Computed values

At the r2SCAN level, rubidium beryllium vanadium oxide (RbBeVO4) [Pna2_1] shows a theoretical least direct gap of 3.91 eV.